Ga1 N1 O1 Zn1 in Pca2_1, no. 29 was studied in DFT-PBEsol (remark: doubtful), where its reflectance at 589 nm equals 16.27 % and its extinction coefficient at 589 nm equals 0.257.
Within rev-vdW-DF2, C18H14O2S2 in P-1, no. 2 (under 2 GPa) is found to have a hole mass (harmonic mean over directions) of 1.359 m_e.
Within DFT-PBEsol, Au1 Cu3 in Pmm2, no. 25 is found to have a density of 12.41 g/cm³, a mean distance to the nearest neighbour of 2.565 Å, a lattice constant a of 2.724 Å, a lattice constant b of 4.256 Å, a lattice constant c of 4.473 Å and a mean distance from the Cu site to its 12 nearest neighbours of 2.635 Å.
Within SOGGA11, Nb2 S5 Se3 V2 in Pm, no. 6 (FM state) is found to have a net magnetic moment of 0.06 μB/atom.